[DFT (PBE)] Ta3Nb2VN6 [P-6], -1% uniaxial strain along [0001]: density of states within about 0.4 eV of the Fermi level = 0.164 states/eV per atom, energy relative to the unstrained cell = 2.087 meV/atom, uniaxial stress, positive in tension = -5.903 GPa
[DFT (PBE)] PdNi [R-3m]: volume = 13 Å³ per atom
[MACE-MPA-0 (machine-learned potential)] tetragonal Ba3RhTaO7 [I4mm]: bulk modulus = 109 GPa
[MACE-MPA-0 (machine-learned potential)] rock-salt HfN [Fm-3m]: bulk modulus = 283 GPa [measured: bulk modulus 306 GPa (rock salt)]